First-principles data

According to GGA-PBEsol, BaLuO2Cl (space group P4mm) has a B_0 of 52 GPa. According to GGA-PBEsol, LaYH4 (space group P4/mmm) (1 + 1 superlattice) has a B_0 of 76 GPa. According to GGA-PBEsol, LaRhGa6 (space group P4/mmm) has a B_0 of 94 GPa. According to PET-OMAD-S (machine-learned potential), Ca₆S₅Te (space group #12) has a B_0 of 54 GPa. At the GGA-PBEsol level, BaGeSb (space group #187) shows a B_0 of 39 GPa. At the PET-OMat-S (machine-learned potential) level, BePb2Sn3Te6 (space group C2/m) shows a B_0 of 26 GPa. According to GGA-PBEsol, ordered Cd₀.₇₅Mg₀.₂₅Se₀.₂₅Te₀.₇₅ (space group #160) has a B_0 of 42 GPa. At the LDA level, CaCdAg₄S₄ (space group #12) shows a B_0 of 91 GPa.